First-principles data

| crystal | space group | functional | remark | formation enthalpy [eV/atom] |
|---|---|---|---|---|
| PtGeSTe | C2/m | BLYP | doubtful: it includes the strain energy of another functional's geometry | 0.05 |
| Si5Ge3Sn2 | R3m | DFT (PBEsol) | - | 0.09 |